{"compound": "C15 Cr₂Ti", "system": "under uniaxial strain of -2.4% in the [111] direction", "method": "GGA-PBEsol", "remark": "doubtful: the k-mesh, or the interpolation on it, may be too coarse", "density of states within about 0.2 eV of the Fermi level [states/eV per atom]": 0.543}
{"compound": "BaGa₂InZn", "space_group": "#44", "method": "HSE06 hybrid DFT", "density of states within about 0.2 eV of the Fermi level [states/eV per atom]": 0.296, "shear modulus (Hill average) [GPa]": 32.67, "Young's modulus (Hill average) [GPa]": 79.22, "Poisson's ratio (Hill average)": 0.212, "longitudinal speed of sound in a polycrystal [km/s]": 3.771, "transverse speed of sound in a polycrystal [km/s]": 2.279}
{"compound": "Ga2S2Te", "space_group": "Immm", "method": "WC", "density of states within about 0.2 eV of the Fermi level [states/eV per atom]": 0.268}
{"compound": "Hf2W2C3", "space_group": "C2/m", "method": "SG4", "density of states within about 0.2 eV of the Fermi level [states/eV per atom]": 0.406}
{"compound": "Al₅Cu₃NiRh", "space_group": "#99", "method": "r2SCAN meta-GGA", "density of states within about 0.2 eV of the Fermi level [states/eV per atom]": 0.297}
{"compound": "C₄Hf₅O", "space_group": "#71", "method": "HSE06 hybrid DFT", "density of states within about 0.2 eV of the Fermi level [states/eV per atom]": 0.145}
{"compound": "CrP₄V₃", "space_group": "#6", "system": "(001) in-plane biaxial strain of +1%", "method": "vdW-DF-cx", "density of states within about 0.2 eV of the Fermi level [states/eV per atom]": 0.541}
{"compound": "Mo₇Ni", "space_group": "#123", "method": "MS0", "density of states within about 0.2 eV of the Fermi level [states/eV per atom]": 0.706}
{"compound": "VPt7", "space_group": "Fm-3m", "method": "r2SCAN meta-GGA", "density of states within about 0.2 eV of the Fermi level [states/eV per atom]": 1.278, "spin polarisation near the Fermi level [%]": 28.88, "largest spin moment on one atom [μB]": 1.964}
{"compound": "Ba₂BrClCuO₂", "space_group": "#107", "system": "same cell size and shape as Sr₂CuO₂ClBr", "method": "GAM", "density of states within about 0.2 eV of the Fermi level [states/eV per atom]": 0.128}
{"compound": "Al₄CeGa₂Ir", "space_group": "#123", "system": "same cell size and shape as CeIrAl₄Si₂", "method": "PBEsol+SOC", "remark": "doubtful: the average over energy may be far from the value at the Fermi level itself, and can even change the other way", "density of states within about 0.2 eV of the Fermi level [states/eV per atom]": 0.889}
{"compound": "Rh3ReAs4", "space_group": "Pm", "system": "+1% biaxial strain in the (001) plane", "method": "vdW-DF-C09", "density of states within about 0.2 eV of the Fermi level [states/eV per atom]": 0.563}
{"compound": "Fe₂S₂Tl", "space_group": "#139", "method": "r2SCAN meta-GGA", "density of states within about 0.2 eV of the Fermi level [states/eV per atom]": 0.316}
{"compound": "AsS₂", "space_group": "#164", "method": "vdW-DF3-opt2", "density of states within about 0.2 eV of the Fermi level [states/eV per atom]": 0.476, "mean Fermi velocity [10⁵ m/s]": 4.739, "energy relative to the P21 structure [meV/atom]": 108.8}
{"compound": "rhombohedral perovskite CuLaO₃", "method": "WC", "density of states within about 0.2 eV of the Fermi level [states/eV per atom]": 0.268}
{"compound": "Cu₂Ge", "space_group": "#189", "method": "DFT-LDA", "density of states within about 0.2 eV of the Fermi level [states/eV per atom]": 0.280, "energy relative to the Fm-3m structure [meV/atom]": 13.40}
{"compound": "ordered MoNiGe₁.₅Si₀.₅", "space_group": "#6", "method": "DFT-LDA", "density of states within about 0.2 eV of the Fermi level [states/eV per atom]": 0.628}
{"compound": "AgIn₃Nd", "space_group": "#107", "method": "GGA-PBEsol", "density of states within about 0.2 eV of the Fermi level [states/eV per atom]": 1.249, "spin polarisation near the Fermi level [%]": 70.47, "largest spin moment on one atom [μB]": 3.230}
{"compound": "NiAl3", "space_group": "Pmmm", "system": "-2.4% biaxial strain in the (010) plane, other dimensions held", "method": "GGA-PBEsol", "density of states within about 0.2 eV of the Fermi level [states/eV per atom]": 0.392, "mean Fermi velocity [10⁵ m/s]": 7.390, "energy relative to the unstrained cell [meV/atom]": 14.46, "mean in-plane stress, positive in tension [GPa]": -7.412}
{"compound": "MoPt₅", "space_group": "#123", "method": "DFT-LDA", "density of states within about 0.2 eV of the Fermi level [states/eV per atom]": 1.194}
{"compound": "Ge₂Pt₂Zn", "space_group": "#164", "method": "HSE03", "density of states within about 0.2 eV of the Fermi level [states/eV per atom]": 0.273}
{"compound": "Ge₂Si₂U₃", "space_group": "#139", "method": "HLE17", "density of states within about 0.2 eV of the Fermi level [states/eV per atom]": 1.765}
{"compound": "CoTi₂", "space_group": "#139", "system": "under uniaxial strain of -1.2% in the [110] direction", "method": "GGA-PBEsol", "density of states within about 0.2 eV of the Fermi level [states/eV per atom]": 0.877, "mean Fermi velocity [10⁵ m/s]": 2.731, "spin polarisation near the Fermi level [%]": 5.70, "largest spin moment on one atom [μB]": 0.263, "energy relative to the unstrained cell [meV/atom]": 1.036, "uniaxial stress, positive in tension [GPa]": -2.049}
{"compound": "Hf₃Rh₂Ru", "space_group": "#123", "method": "mBEEF", "density of states within about 0.2 eV of the Fermi level [states/eV per atom]": 0.717}
{"compound": "Co₂Rh", "space_group": "#227", "method": "HSE06 hybrid DFT", "density of states within about 0.2 eV of the Fermi level [states/eV per atom]": 0.303, "spin polarisation near the Fermi level [%]": -34.00, "largest spin moment on one atom [μB]": 2.101}
{"compound": "O₆OsSr₂Ti", "space_group": "#225", "method": "HSE06 hybrid DFT", "density of states within about 0.2 eV of the Fermi level [states/eV per atom]": 0.445, "elastic constant C11 [GPa]": 176.1, "elastic constant C12 [GPa]": 218.3, "elastic constant C44 [GPa]": 44.76}
{"compound": "RuRhCo2Al4", "space_group": "I4/mmm", "system": "-1.5% biaxial strain in the (001) plane", "method": "optB88-vdW", "density of states within about 0.2 eV of the Fermi level [states/eV per atom]": 0.274}
{"compound": "FeCo3Ni", "space_group": "P21/m", "system": "on the lattice of FeCo3Pt", "method": "GGA-PBEsol", "density of states within about 0.2 eV of the Fermi level [states/eV per atom]": 1.054, "spin polarisation near the Fermi level [%]": -67.92, "largest spin moment on one atom [μB]": 2.738}
{"compound": "Zr8Pt", "space_group": "I4/mmm", "method": "r2SCAN meta-GGA", "density of states within about 0.2 eV of the Fermi level [states/eV per atom]": 1.425}
{"compound": "Mn₂P₂Zr", "space_group": "#139", "method": "LDA (VWN)", "density of states within about 0.2 eV of the Fermi level [states/eV per atom]": 0.807}
{"compound": "BaLa₄Y₄", "space_group": "#139", "method": "GGA-PBEsol", "density of states within about 0.2 eV of the Fermi level [states/eV per atom]": 1.516, "shear modulus (Hill average) [GPa]": 19.64, "Young's modulus (Hill average) [GPa]": 48.37, "elastic constant C11 [GPa]": 61.06, "elastic constant C12 [GPa]": 4.33, "elastic constant C13 [GPa]": 22.81}
{"compound": "FeV", "space_group": "#123", "method": "r²SCAN+SOC", "remark": "doubtful", "density of states within about 0.2 eV of the Fermi level [states/eV per atom]": 0.851, "largest spin moment on one atom [μB]": 2.463, "largest orbital moment on one atom, in size [μB]": 0.040, "experimental value": "FeV (CsCl type, ordered, Pm-3m): ordered moment = 1.14 μB (for Fe, approximate, derived from sublattice moments of 80% ordered sample)"}